DFT results

formula	symmetry	functional	remark	formation energy [eV per atom]
MgMoCu2	No. 123	DFT-PBEsol	-	0.14
cobalt phosphoselenide	No. 31	optB86b-vdW	doubtful: it includes the strain energy of another functional's geometry	-0.49
ScZn2Sb	No. 139	hybrid DFT (HSE06)	doubtful: it includes the strain energy of another functional's geometry	-0.32
RhPtAl2	No. 139	DFT-PBEsol	-	-1.02